Computed values

Calculations on hexagonal Ga3Ti2Hf3 in P63/mcm (+2.4% biaxial strain in the (0001) plane) with DFT (r2SCAN) yield an energy relative to the unstrained cell of 19.17 meV/atom and a mean in-plane stress, positive in tension of 7.005 GPa.

With PET-MAD-S 1.6 (machine-learned potential), we obtain for tetragonal SnPbSeTe in P4/mmm (+3.6% shear strain between [110] and [001]) an energy relative to the unstrained cell of 1.357 meV/atom and a shear stress of 0.403 GPa.

Calculations on α-quartz GeO2 in P3221 (-1.2% biaxial strain in the (0001) plane) with rigid-ion Morse (force field) yield an energy relative to the unstrained cell of 0.592 meV/atom and a mean in-plane stress, positive in tension of -0.485 GPa.

Calculations on trigonal Al3PAs2 in P3m1 (-0.5% biaxial strain in the (0001) plane) with GFN1-xTB (tight binding) yield an energy relative to the unstrained cell of 0.479 meV/atom and a mean in-plane stress, positive in tension of -0.723 GPa.

With SevenNet-0 (machine-learned potential), we obtain for T′-phase CuNd2O4 (+5.4% shear strain between [100] and [001]) an energy relative to the unstrained cell of 4.314 meV/atom and a shear stress of 1.856 GPa.

With PET-OMat-S (machine-learned potential), we obtain for rhombohedral AlLuO3 in R3m (-1% biaxial strain in the (0001) plane) an energy relative to the unstrained cell of 1.839 meV/atom and a mean in-plane stress, positive in tension of -2.602 GPa.

Calculations on cubic HfSiO4 in F-43m (+1% biaxial strain in the (111) plane) with CHGNet 0.3.0 (machine-learned potential) yield an energy relative to the unstrained cell of 1.387 meV/atom and a mean in-plane stress, positive in tension of 1.003 GPa.

Calculations on InGaAl2Sb4 in Cm (-0.5% uniaxial strain along [001]) with DFT (PBEsol) yield an energy relative to the unstrained cell of 0.215 meV/atom and a uniaxial stress, positive in tension of -0.351 GPa.

With EAM (force field), we obtain for orthorhombic NiPt2CoFe4 in Amm2 (+1.8% shear strain between [001] and [010]) an energy relative to the unstrained cell of -0.736 meV/atom and a shear stress of -2.114 GPa.

With MACE-MPA-0 (machine-learned potential), we obtain for rhombohedral AlGa2InO6 in R3 (+1% biaxial strain in the (0001) plane, other dimensions held) an energy relative to the unstrained cell of 3.132 meV/atom and a mean in-plane stress, positive in tension of 4.713 GPa.

With PET-OMat-S (machine-learned potential), we obtain for monoclinic CuP2 in P21/c (+2.25% shear strain between [010] and [001]) an energy relative to the unstrained cell of 1.610 meV/atom and a shear stress of 1.409 GPa.

With DFT (r2SCAN), we obtain for cubic BiK3 (-1% uniaxial strain along [110]) an energy relative to the unstrained cell of 0.239 meV/atom and a uniaxial stress, positive in tension of -0.178 GPa.